| Crystal | Symmetry | System | Method | Result |
|---|---|---|---|---|
| VCo₂Ir | P4/mmm | - | DFT (r2SCAN) | ΔE_f -0.22 eV/atom |
| ordered Ba₀.₅Sr₁.₅Si | Pmn2₁ | - | SCAN | V/N 34.2 Å³/atom |
| HgBeTe₂ | I4̄2d | light: 638, lifetime: 1, gap: HSE06, bands: semilocal | HSE06, with r2SCAN's spin-orbit correction | calculated bandgap of the PV cell absorber 1.61 eV |
| V₂NiH₆ | I4/mmm | - | DFT (r2SCAN) | ΔE_f -0.16 eV/atom |